Calculated properties

rev-vdW-DF2 predicts that the bond scission of adsorbed CH3C(CH2)CH3 that gives CH3C(CH2)CH2* and H* on molybdenum (110) (remark: not checked against measurements) has a reaction energy with each species adsorbed separately of -0.90 eV. RPBE//rev-vdW-DF2 gives CHCCCHCC* → CCCHCC* + CH* on Ru(10-11) (remark: not checked against measurements) a reaction energy with each species adsorbed separately of -0.49 eV. ωB97M-V//r2SCAN+rVV10 gives the reaction Ga-O-H* + Hf(NMe2)4 → Ga-O-Hf(NMe2)3* + HNMe2 (next cycle's ligand exchange; following O-H* + GaMe3 → O-GaMe2* + CH4 and then O-GaMe2* + H2O → O-GaMe(OH)* + CH4 and then O-GaMe(OH)* + H2O → O-Ga(OH)2* + CH4; the grafted Ga is bonded to one O and one OH of the surface) on α-cristobalite SiO2(101) with 4.9 single silanols per nm² (1.63 nm² cell) (remark: not checked against measurements; other bonds change too) a reaction energy with both reactants and products at infinite separation of -1.32 eV, an energy of the adsorbed products relative to the separated reactants, before desorption of -3.08 eV and a ΔE_des of the gaseous product of 1.76 eV. r2SCAN+rVV10//rev-vdW-DF2 gives the bond scission of adsorbed CH3CH2CH that gives CH3CH2C* and H* on cobalt (0001) (remark: not checked against measurements) a reaction energy with each species adsorbed separately of -0.49 eV. RPBE//rev-vdW-DF2 gives Al(CH3)2* + RhCl(CO)2* → Al(CH3)2Cl* + Rh(CO)2* on Rh(111) (remark: this method puts whole depositions too far uphill) a reaction energy with each species adsorbed separately of 0.13 eV. ωB97M-V//r2SCAN+rVV10 gives the reaction 2 As (top layer) → As2(g) + a dimer vacancy (desorption of a group V dimer) at the two atoms of one dimer (bare As and bare As) on clean GaAs(001)(2×4)-β2 (at a top dimer, A_cell = 2.55 nm²) (remark: not checked against measurements; for the first to leave a perfect terrace) a reaction energy to the separated products of 3.50 eV. optB88-vdW//rev-vdW-DF2 predicts that the reaction Mo((CH3)3CN)2(HN(CH3)2)N* → Mo((CH3)3CN)2N* + HN(CH3)2* on Mo/N-terminated β-Mo2N(001) (remark: this method puts whole depositions too far uphill; the program warned about an electronic state) has a reaction energy with each species adsorbed separately of -0.72 eV. ωB97M-V//r2SCAN+rVV10 gives the reaction Hf(MeCp)2Me(OMe) → Hf(MeCp)2(OMe)* + Me* (Hf(MeCp)2Me(OMe) = methoxo(methyl)bis(methylcyclopentadienyl)hafnium) on amorphous HfO2 with 6.7 OH per nm² (1.19 nm² cell) (remark: not checked against measurements; one patch of a glass that a learned potential made; other bonds change too) an adsorbed-product state energy with respect to the isolated reactants of -1.10 eV. r2SCAN+rVV10 gives the reaction RuCpEt(CO)2 → Ru(C5H5)Et(CO)* + CO* (RuCpEt(CO)2 = dicarbonyl(cyclopentadienyl)(ethyl)ruthenium) on clean copper (111) surface (supercell area of 0.88 nm²) (remark: not checked against measurements) an adsorbed-product state energy with respect to the isolated reactants of -1.13 eV. optB88-vdW//rev-vdW-DF2 gives the elementary step Al(acac)(N(CH3)2)2* → Al(N(CH3)2)2* + acac* over RhAl(110) with mixed Al/Rh termination (acac: acetylacetonate) (remark: this method puts whole depositions too far uphill) a reaction energy with each species adsorbed separately of 0.41 eV. r2SCAN+rVV10//rev-vdW-DF2 predicts that the surface reaction Ta(NH2)F2(a) → Ta(NH)F2(a) + H(a) on the N termination of ε-TaN(10-11) (remark: this method puts whole depositions too far uphill) has a reaction energy with each species adsorbed separately of -1.08 eV. optB88-vdW//rev-vdW-DF2 gives cyclo[CH(SiCl3)CHCHCHCH](ads) → cyclo[CH(SiCl2)CHCHCHCH](ads) + Cl(ads) over Si-terminated TaSi2 (10-12) (remark: not checked against measurements) a reaction energy with each species adsorbed separately of -0.89 eV. RPBE//rev-vdW-DF2 predicts that H abstraction from SiH2N(C(CH3)(NCH3))(CH3)* by the Si-terminated IrSi(011) surface (lattice constants b < a < c) to give SiHN(C(CH3)(NCH3))(CH3)* and H* (remark: not checked against measurements) has a reaction energy with each species adsorbed separately of -0.44 eV. rev-vdW-DF2 predicts that the SiCl3CH3* → CH3* + SiCl3* step on Si-terminated RhSi(011), MnP prototype, with b < a < c (remark: not checked against measurements) has a reaction energy with each species adsorbed separately of -0.93 eV. RPBE//rev-vdW-DF2 gives the reaction NbH2(Cp)* → NbH(Cp)* + H* on Si-terminated NbSi2(10-12) (remark: this method puts whole depositions too far uphill; the surface itself rearranges) a reaction energy with each species adsorbed separately of -0.41 eV. rev-vdW-DF2 gives the reaction Si3H8* → SiH3SiH2SiH2* + H* on Si-terminated ZrSi2(021) (axes c < a < b) (remark: not checked against measurements; a pose with a barely broken bond is lower) a reaction energy with each species adsorbed separately of -1.41 eV. PBE0-D3(BJ) on r2SCAN+rVV10 geometries predicts that the reaction Hf-O + HF → Hf-F + H-O of one molecule with one Hf-O bond in amorphous-phase HfAl2O5 (attack at the Hf of one HfO8 unit, 2.12 Å bond taken as typical, leaving O shared by 3 Hf at 90° and 95° to this bond) (remark: the same calculation in r2SCAN+rVV10 missed its lab check on reaction energies; a learned potential made the glass; other bonds change too; the search is unsure in glasses with a metal; the molecule falls apart with no barrier) has an energy of reaction from the separated gas molecule and glass, negative when energetically favored of -0.32 eV. rev-vdW-DF2//r2SCAN+rVV10 gives the reaction [C2H3O2]* + RuCpEt(CO)2 → [C2H3O2]Ru(C5H5)Et(CO)* + CO (RuCpEt(CO)2 = dicarbonyl(cyclopentadienyl)(ethyl)ruthenium) at a full inhibitor layer of acetic acid (bound by AcOH + NH2* → C2H3O2* + NH3; 4.3 per nm²), less one molecule per cell, on amorphous Si3N4 surface with 4.3 NH2 nm⁻² and 4.3 NH nm⁻² (supercell area of 1.16 nm²) (remark: not checked against measurements; its edge-sharing tetrahedra may be unusually reactive; one patch of a glass that a learned potential made; the slab has a lower form) an adsorbed-product state energy with respect to the isolated reactants of 1.17 eV and a reaction energy to the fully separated products, referenced to the separated reactants of 1.40 eV. r2SCAN+rVV10//rev-vdW-DF2 predicts that the reaction MoH2Cp2* → MoH2(cyclo[CCHCHCHCH])(Cp)* + H* on Si-terminated Mo5Si3(110) (remark: this method puts whole depositions too far uphill) has a reaction energy with each species adsorbed separately of -0.90 eV. RPBE//rev-vdW-DF2 gives the process Al(Me-amd)(C2H5)2_ad → Al(Me-amd)(C2H5)_ad + C2H5_ad on the Al/Ni-terminated NiAl(110) slab (Me-amd: N,N'-dimethylacetamidinate) (remark: this method puts whole depositions too far uphill) a reaction energy with each species adsorbed separately of -0.26 eV. optB88-vdW//rev-vdW-DF2 gives NiCl2* + Si* → NiCl* + SiCl* on δ-Ni2Si(100) (Ni termination, b < a < c) (remark: this method puts whole depositions too far uphill; the surface itself rearranges) a reaction energy with each species adsorbed separately of 0.05 eV. HSE06-D3(BJ)//r2SCAN+rVV10 with a CCSD(T) cluster correction predicts that the reaction H2(g) + F* → H* + HF(g) (exchange with a surface group; the two bonds swap partners) at a surface Ge atom on Ge(111) surface covered with adsorbed fluorine (surface supercell of 1.25 nm²) (remark: not checked against measurements; a state may be no true minimum) has an energy of the adsorbed products relative to the separated reactants, before desorption of -0.24 eV and a ΔE_des of the gaseous product of 0.21 eV. rev-vdW-DF2//r2SCAN+rVV10 predicts that the reaction Cl(g) + H* → HCl(g) (abstraction by a radical) at a surface Si atom on H-covered Si(110) (1.25 nm² cell) (remark: not checked against measurements) has a reaction energy with both reactants and products at infinite separation of -1.14 eV, an energy of the adsorbed products relative to the separated reactants, before desorption of -1.37 eV and a ΔE_des of the gaseous product of 0.24 eV. optB88-vdW//rev-vdW-DF2 predicts that the decomposition of surface-bound CH2 to surface-bound CH and H on Ir(111) with 3.9 coadsorbed C atoms per nm² (A = 1.03 nm²) (remark: not checked against measurements; an adsorbed state may be short-lived; the layer rearranges into a lower form than its reference; the search may have missed a lower arrangement of the layer) has a reaction energy with each species adsorbed separately of -0.37 eV. PBE0-D3(BJ) on r2SCAN+rVV10 geometries gives the reaction Al-O + CH3OH → Al-OCH3 + H-O of one molecule with one Al-O bond in amorphous-phase Al2O3 (at one 1.72 Å bond selected for low product energy, attacked Al coordinated by 4 O, leaving O by 3 Al, Al–O–Al angles of 127° and 148° to the breaking bond) (remark: the same calculation in r2SCAN+rVV10 missed its lab check on reaction energies; a learned potential made the glass; other bonds change too; the search is unsure in glasses with a metal; the molecule falls apart with no barrier; the attacked bond doesn't fully break) an energy of reaction from the separated gas molecule and glass, negative when energetically favored of -0.22 eV. optB88-vdW//r2SCAN+rVV10 predicts that the reaction [C4H11O3P]* + Ru(tmm)(CO)3 → [C4H11O3P]Ru(tmm)(CO)2* + CO (Ru(tmm)(CO)3 = tricarbonyl(trimethylenemethane)ruthenium) at a full inhibitor layer of butylphosphonic acid (bound by BuPO3H2 + OH* → PC4H10O3* + H2O; 4.5 per nm²), less one molecule per cell, on hydroxylated m-ZrO2(-111) with 4.5 bridging OH/nm² (supercell area of 1.33 nm²) (remark: not checked against measurements; the reference layer relaxed to a lower form) has an adsorbed-product state energy with respect to the isolated reactants of 1.14 eV and a reaction energy to the fully separated products, referenced to the separated reactants of 1.45 eV. r2SCAN+rVV10 gives the reaction [C6H5N]H* + Hf(NMe2)4 → [C6H5N]Hf(NMe2)3* + HNMe2 (Hf(NMe2)4 = tetrakis(dimethylamido)hafnium) at a full inhibitor layer of aniline (bound by aniline → C6H6N* + ½ H2; 4.5 per nm²), less one molecule per cell, on clean (100)-oriented TiN surface (supercell area of 1.78 nm²) (remark: not checked against measurements) an adsorbed-product state energy with respect to the isolated reactants of 0.62 eV and a reaction energy to the fully separated products, referenced to the separated reactants of 1.27 eV. rev-vdW-DF2 gives the reaction Ti(N(CH3)2)2* → Ti(N(CH3)2)* + N(CH3)2* on Al-terminated Al3Ti(110) (remark: this method puts whole depositions too far uphill; the program warned about an electronic state) a reaction energy with each species adsorbed separately of 0.59 eV. RPBE//rev-vdW-DF2 gives the reaction MoBr2* + H* → MoBr* + HBr* on Si-terminated Mo3Si(110) (remark: this method puts whole depositions too far uphill) a reaction energy with each species adsorbed separately of 0.93 eV. r2SCAN+rVV10//rev-vdW-DF2 predicts that dissociation of adsorbed AlH2(CH3O) into AlH(CH3O)* and H* on Al-terminated Al3Ta(110) (remark: this method puts whole depositions too far uphill) has a reaction energy with each species adsorbed separately of 0.72 eV. r2SCAN on r2SCAN+rVV10 geometries gives the reaction Ge-S + H2O → Ge-OH + H-S of one molecule with one Ge-S bond in amorphous-phase GeS2 (at a typical Ge–S–Ge linkage of 82°, breaking bond 2.26 Å, target Ge bonded to 4 S, leaving S to 2 Ge) (remark: the same calculation in r2SCAN+rVV10 missed its lab check on reaction energies; a learned potential made the glass) an energy of reaction from the separated gas molecule and glass, negative when energetically favored of 0.27 eV. optB88-vdW//rev-vdW-DF2 gives the reaction Al(CH3)Br* → AlBr* + CH3* on W(110) (remark: this method puts whole depositions too far uphill; a bond is so stretched that an adsorbate may be little more than its pieces) a reaction energy with each species adsorbed separately of -0.01 eV.